Calculated properties

PW6B95-D3(BJ)//ωB97X-D3(BJ) gives the gas-phase reaction MoCl5 + SiH(NH2)3 → MoHCl4 + SiCl(NH2)3 (second reactant: a molecular model of a hydride on nitride; surface modeled: silicon nitride) (remark: not checked against measurements) an enthalpy of reaction at 298 K of -54.5 kJ mol⁻¹.

optB88-vdW//PBE0-D3(BJ) predicts that the gas-phase reaction AlI3 → AlI2 + I (remark: not checked against measurements) has a reaction enthalpy at 298 K of 298.0 kJ mol⁻¹.

ωB97M(2)//PBE0-D3(BJ) predicts that the gas-phase reaction Zr(NMe2)3(NEtMe) → Zr(NHMe)(NMe2)3 + C2H4 (remark: not checked against measurements) has a reaction enthalpy at 298 K of 90.8 kJ mol⁻¹.

CCSD(T)//PBE0-D3(BJ) predicts that the gas-phase reaction ZnMe(NiPr2) → ZnMe(NHiPr) + propene (remark: not checked against measurements) has a reaction enthalpy at 298 K of 78.0 kJ mol⁻¹.

CCSD(T)//PBE0-D3(BJ) predicts that the gas-phase reaction Mg(OtBu)2 + H2O → Mg(OH)(OtBu) + tBuOH (remark: not checked against measurements) has a reaction enthalpy at 298 K of 5.5 kJ mol⁻¹.

ωB97M-V//ωB97X-D3(BJ) gives the gas-phase ligand exchange Rh(acac)3 + AlH3 → RhH(acac)2 + AlH2(acac) (acac: acetylacetonate) (remark: not checked against measurements) an enthalpy of reaction at 298 K of -194.4 kJ mol⁻¹, a molar Gibbs energy change on reaction at 100 °C and a pressure of 1 bar of -211.7 kJ mol⁻¹, a molar Gibbs energy change on reaction at 200 °C and a pressure of 1 bar of -217.2 kJ mol⁻¹, a molar Gibbs energy change on reaction at 300 °C and a pressure of 1 bar of -222.8 kJ mol⁻¹ and a molar Gibbs energy change on reaction at 400 °C and a pressure of 1 bar of -228.6 kJ mol⁻¹.

CCSD(T)//PBE0-D3(BJ) predicts that the gas-phase reaction In(iBu)3 → InH(iBu)2 + Me2C=CH2 (remark: not checked against measurements) has a reaction enthalpy at 298 K of 86.2 kJ mol⁻¹.

r2SCAN+rVV10//PBE0-D3(BJ) gives the gas-phase reaction SiI3OCH(CH2N(CH3)2)(CH3) → CH3N(CH3)CH2CHCH2 + SiI3OH (remark: not checked against measurements) a reaction enthalpy at 298 K of 82.5 kJ mol⁻¹.

ωB97M-V//PBE0-D3(BJ) in PySCF predicts that the gas-phase reaction Al(EtCp)(CH3)2 → Al(CH3)3 + cyclo[C(CH2)CHCHCHCH] (remark: not checked against measurements) has a reaction enthalpy at 298 K of 159.1 kJ mol⁻¹.

PW6B95-D3(BJ)//ωB97X-D3(BJ) gives the gas-phase silylation SiH3Cl + SiH4 → Si2H6 + HCl (remark: not checked against measurements) an enthalpy of reaction at 298 K of 87.0 kJ mol⁻¹.

ωB97M(2)//PBE0-D3(BJ) gives the gas-phase reaction LaBr3 + NH3 → LaBr2(NH2) + HBr (remark: not checked against measurements) a reaction enthalpy at 298 K of 122.9 kJ mol⁻¹.

PBE0-D3(BJ) gives the gas-phase reaction Hf(OEt)4 + HF → HfF(OEt)3 + EtOH (remark: not checked against measurements) a reaction enthalpy at 298 K of -46.6 kJ mol⁻¹ and a reaction entropy change at 298 K, 1 bar of 17 J/(mol K).